| compound | space group | system | functional | remark | result |
|---|---|---|---|---|---|
| alpha-lithium metaaluminate | R-3m | -0.5% biaxial strain in the (11-20) plane | DFT (LDA) | without LO-TO splitting | highest-frequency Γ mode without LO–TO splitting 730 1/cm |
| ordered AlSb0.25As0.75 | P-43m | - | DFT-r2SCAN | - | effective mass of electrons 0.18 m0 |